We ran r2SCAN+rVV10 on one Ar atom in a-Zr2Al2O7 (at one cell's bottleneck, in a ring of 6 Zr and 6 O atoms, centred 1.05 Å from the nearest atom of the undisturbed glass, closest contact Ar to O 2.49 Å, at the transition state) (remark: a learned potential made the glass; bonds of the glass change; one of the path's saddles is unconfirmed, so the barrier may be too low; a lower path may be missing) and found that its atoms-in-molecules (AIM) charge on argon is -0.04 e, its maximum displacement d_max of any glass atom is 1.65 Å, its strain energy of the glass network is 4.72 eV and its strain energy remaining after removal of the gas is 0.20 eV.
We ran r2SCAN+rVV10 on one Ar atom in hydrogenated silicon-rich silicon nitride (SRN, a-SiN:H, H atomic fraction 13%) represented by Si52N56H16 (at one cell's bottleneck, in a ring of 6 Si and 5 N atoms, centred 0.92 Å from the nearest atom of the undisturbed glass, closest contact Ar to N 2.52 Å, at the transition state) (remark: the glass is a bond-switching model; bonds of the glass change) and found that its atoms-in-molecules (AIM) charge on argon is -0.07 e, its maximum displacement d_max of any glass atom is 1.61 Å, its strain energy of the glass network is 3.36 eV and its strain energy remaining after removal of the gas is 1.57 eV.
We ran r2SCAN on argon diffusing interstitially in Ni2Al3 in No. 164 (at the highest saddle for diffusion within the (001) plane, Ar next to 8 Al and 4 Ni, host Al displaced off the lattice sites) and found that its partial charge on argon from Bader analysis is -0.38 e and its Ar Bader volume is 15.9 Å³.